Relaxed structures from a DFT study of these cases:
- the reaction Ti(tfac)* + Htfac(g) → Ti(tfac)2* + H* (on O) (tfac = trifluoroacetylacetonate) at a top Ti atom (originally bonded to 5 O) on bare anatase TiO2(101)
- a top Ti atom (originally bonded to 5 O) carrying 1 tfac (the surface has 1 H on its O atoms; tfac = trifluoroacetylacetonate) on bare anatase TiO2(101)
- a top Ti atom (originally bonded to 5 O) carrying 2 tfac (the surface has 2 H on its O atoms; tfac = trifluoroacetylacetonate) on bare anatase TiO2(101)

They can include metastable forms and reference structures, such as a clean host or a free molecule. Learned potentials proposed many of the starting structures, and made any amorphous part.

A slab (C10F6H10O132Ti64), relaxed in r2SCAN+rVV10 with the first 48 atoms held:
222
Lattice="12.7285 0 0 -3.7716 12.1569 0 0 0 32.5" pbc="T T F"
O 11.499 0.903 6
O 6.255 2.423 6
O 1.01 3.942 6
O 8.494 5.462 6
O 3.249 6.982 6
O -1.995 8.501 6
O 5.488 10.021 6
O 0.244 11.54 6
O 8.688 0.63 6.66
O 3.443 2.15 6.66
O 10.927 3.67 6.66
O 5.682 5.189 6.66
O 0.438 6.709 6.66
O 7.922 8.229 6.66
O 2.677 9.748 6.66
O -2.568 11.268 6.66
Ti 2.732 0.33 6.878
Ti 10.216 1.849 6.878
Ti 4.971 3.369 6.878
Ti -0.273 4.889 6.878
Ti 7.211 6.408 6.878
Ti 1.966 7.928 6.878
Ti 9.45 9.448 6.878
Ti 4.205 10.967 6.878
Ti 12.449 0.203 7.408
O 1.151 1.494 7.402
Ti 7.205 1.722 7.408
O 8.635 3.014 7.402
Ti 1.96 3.242 7.408
O 3.39 4.533 7.402
Ti 9.444 4.762 7.408
O -1.854 6.053 7.402
Ti 4.199 6.281 7.408
O 5.63 7.573 7.402
Ti -1.045 7.801 7.408
O 0.385 9.092 7.402
Ti 6.439 9.32 7.408
O 7.869 10.612 7.402
Ti 1.194 10.84 7.408
O 2.624 12.132 7.402
O 10.98 1.286 8.378
O 5.735 2.806 8.378
O 0.491 4.326 8.378
O 7.974 5.845 8.378
O 2.73 7.365 8.378
O -2.515 8.884 8.378
O 4.969 10.404 8.378
O -0.276 11.924 8.378
O 7.547 1.467 9.45
O 2.303 2.989 9.442
O 9.786 4.51 9.451
O 4.543 6.032 9.452
O -0.705 7.543 9.455
O 6.784 9.07 9.451
O 1.54 10.587 9.453
O -3.704 12.105 9.455
Ti 11.396 0.975 10.317
Ti 6.144 2.51 10.321
Ti 0.887 4.024 10.319
Ti 8.381 5.551 10.323
Ti 3.133 7.068 10.32
Ti -2.108 8.588 10.316
Ti 5.374 10.107 10.325
Ti 0.134 11.621 10.319
O 4.703 1.225 10.378
O -0.548 2.742 10.382
O 6.936 4.27 10.378
O 1.69 5.783 10.379
O 9.18 7.307 10.383
O 3.931 8.824 10.381
O -1.308 10.34 10.381
O 6.171 11.862 10.381
O 2.376 0.592 10.925
O 9.855 2.112 10.924
O 4.613 3.636 10.927
O -0.632 5.148 10.938
O 6.853 6.676 10.933
O 1.605 8.19 10.926
O 9.095 9.712 10.932
O 3.847 11.229 10.944
Ti 8.432 0.825 10.991
Ti 3.188 2.339 10.973
Ti 10.661 3.853 10.991
Ti 5.425 5.382 10.99
Ti 0.185 6.892 10.995
Ti 7.663 8.423 10.991
Ti 2.421 9.935 11
Ti -2.816 11.454 11.016
O 12.24 0.35 11.846
O 7.004 1.891 11.842
O 1.752 3.391 11.834
O 9.231 4.923 11.846
O 3.981 6.44 11.847
O 6.228 9.474 11.846
O 0.982 10.994 11.849
O -1.246 7.968 11.852
O 3.522 2.086 12.937
O 8.77 0.582 12.961
O 10.985 3.601 12.955
O 5.759 5.139 12.955
O 0.525 6.652 12.964
O 8.008 8.179 12.959
O 2.74 9.661 12.965
O -2.472 11.204 12.976
Ti 12.598 0.084 13.802
O 5.902 0.351 13.839
Ti 7.339 1.634 13.811
Ti 2.073 3.124 13.791
Ti 9.579 4.683 13.814
Ti 4.317 6.184 13.806
Ti -0.917 7.725 13.783
Ti 6.576 9.234 13.82
Ti 1.334 10.748 13.804
O 0.655 1.843 13.862
O 8.148 3.384 13.882
O 2.894 4.885 13.87
O 10.386 6.428 13.864
O 5.131 7.937 13.876
O -0.084 9.45 13.913
O 7.379 10.973 13.874
O 11.059 1.222 14.414
O 5.818 2.755 14.403
O 0.56 4.245 14.367
O 8.062 5.795 14.421
O -2.417 8.83 14.431
O 5.058 10.347 14.414
O -0.18 11.861 14.432
Ti 4.384 1.466 14.453
Ti -0.882 2.964 14.476
Ti 6.623 4.505 14.478
Ti 1.379 5.979 14.487
O 2.815 7.283 14.476
Ti 8.86 7.552 14.487
Ti 3.635 9.043 14.497
Ti 5.851 12.103 14.49
Ti -1.607 10.579 14.569
O 2.955 2.481 15.33
O 5.198 5.556 15.345
O 2.252 10.176 15.349
O 8.193 0.971 15.357
O 10.469 4.051 15.353
O -0.049 7.043 15.35
O 7.451 8.59 15.352
O -3.047 11.627 15.353
O 4.797 1.197 16.402
O -0.476 2.68 16.417
O 6.999 4.223 16.408
O 1.654 5.588 16.433
O 9.271 7.264 16.431
O 3.972 8.821 16.449
O 6.26 11.837 16.437
O -1.24 10.307 16.495
H 4.227 7.976 16.862
O 1.034 8.643 17.223
Ti 0.293 6.904 17.271
O 6.479 7.003 17.343
Ti 2.527 9.88 17.322
Ti 8.574 0.765 17.4
O 1.875 0.948 17.381
Ti 3.3 2.203 17.351
O 9.351 2.507 17.379
Ti 10.795 3.792 17.395
O 4.053 4.001 17.358
Ti 5.552 5.444 17.358
Ti 7.765 8.294 17.402
O 8.563 10.111 17.357
Ti -2.692 11.316 17.371
O -1.081 5.523 17.467
O 3.386 11.581 17.469
Ti 5.565 0.624 17.899
Ti 0.278 2.106 17.917
Ti 7.742 3.684 17.913
Ti 2.541 5.009 17.897
Ti 10.033 6.688 17.924
Ti 7.07 11.332 17.944
O 3.972 6.414 17.992
O 7.073 1.847 18.143
O 9.307 4.877 18.135
O -1.167 7.899 18.119
Ti -0.448 9.73 18.124
O 1.058 10.999 18.082
O 12.332 0.32 18.199
O 1.788 3.296 18.159
O 6.466 9.508 18.389
O 1.505 6.479 18.74
H 5.569 9.264 18.656
O 9.519 0.086 18.817
O 4.264 1.544 18.781
O 11.727 3.061 18.799
O 6.461 4.64 18.78
O 8.769 7.631 18.821
O -1.843 10.668 18.844
O 3.14 8.984 18.874
Ti 3.082 7.325 19.496
O 0.279 9.337 20.033
O 3.124 5.143 20.111
O 4.847 7.316 20.385
H -0.075 11.959 20.476
H 7.471 7.065 20.744
F 2.535 2.711 20.892
C 3.886 4.675 21.014
C 0.363 9.97 21.114
C 5.483 6.534 21.164
O 2.236 7.629 21.208
H -1.417 11.12 21.199
C -0.339 11.278 21.289
F 4.553 2.47 21.65
C 3.5 3.301 21.591
C 4.993 5.282 21.572
C 6.813 7.017 21.619
H 6.721 8.035 22
C 1.959 8.39 22.192
C 1.119 9.471 22.22
H -0.108 11.739 22.246
H 5.561 4.725 22.303
H 7.254 6.368 22.372
F 3.052 3.462 22.853
H 1.049 10.014 23.15
F 4.042 8.171 23.279
C 2.717 7.996 23.464
F 2.518 6.702 23.744
F 2.363 8.71 24.539
